Computed values

We ran DFT (PBEsol) on Ti3MoSi4 in No. 36 and found that its bulk modulus is 174 GPa.
When IrCu2Al4 in Cmmm is calculated with hybrid DFT (HSE06), the bulk modulus is 144 GPa.
We ran DFT (PBEsol) on TaNb2Mo3 in No. 35 and found that its bulk modulus is 232 GPa.
We ran DFT (PBEsol) on PtPdZn4 in No. 12 and found that its bulk modulus is 154 GPa.
We ran DFT (PBEsol) on ordered Mo1.5W1.5Si in No. 155 and found that its bulk modulus is 282 GPa.
When Rb2PdH4 in No. 139 is calculated with PET-OMAD-S (machine-learned potential), the bulk modulus is 14 GPa.
We ran HSEsol on NaBC in No. 187 and found that its bulk modulus is 147 GPa.
We ran hybrid DFT (HSE06) on Au3TaS4 in P-43m and found that its bulk modulus is 35 GPa.
We ran BEEF-vdW on Zn3Al5 in No. 166 and found that its bulk modulus is 76 GPa.
We ran PET-OMAD-S (machine-learned potential) on BaLaAl2Ge2 in No. 164 and found that its bulk modulus is 54 GPa.
When SrScHfPt2 in No. 119 is calculated with DFT (PBEsol), the bulk modulus is 100 GPa.
When Sr2AlTe4 in P21/m is calculated with PET-OMAD-S (machine-learned potential), the bulk modulus is 31 GPa.
We ran MEAM (force field) on TiV3 in No. 63 (remark: doubtful: it relaxed to a cell whose proportions differ from the given one's by over 8%) and found that its bulk modulus is 146 GPa.
When SrScAgTe3 in No. 11 is calculated with DFT (PBEsol), the bulk modulus is 40 GPa.
We ran SevenNet-l3i5 (machine-learned potential) on RbAgCl3 in No. 15 (remark: doubtful: it relaxed to a cell whose proportions differ from the given one's by over 8%) and found that its bulk modulus is 12 GPa.
We ran MACE-MPA-0 (machine-learned potential) on Ba5Ag in No. 123 and found that its bulk modulus is 12 GPa.